Computed values

When thermal Ir ALD on Ir(111) with (MeCp)Ir(CHD) as the precursor, HI as the first co-reactant and H2 as the second (doses: 10 Pa for 2 s then 100 Pa for 10 s then 100 Pa for 10 s, with 5 s purges, chd: 1,3-cyclohexadiene) is calculated with a mean-field microkinetic model on r2SCAN+rVV10//rev-vdW-DF2 (worse than guessing on published processes) (remark: this model missed its lab check; the model has no sink for the precursor's carbon, so any that stays limits growth; no growth of Ir; that may be false, as this functional puts deposition too far uphill), the net Ir GPC at 300 °C is 0.00 atoms/nm².